DFT results

With vdW-DF3-opt1, we obtain for CsNa2P [R3m] (remark: doubtful: it includes the strain energy of another functional's geometry) a formation energy of -0.32 eV per atom. Calculations on VGe2 [P6222] with MS2 (remark: doubtful: the average over energy may be far from the value at the Fermi level itself, and can even change the other way) yield an electronic density of states near the Fermi level (within about 0.2 eV) of 0.598 states/eV per atom.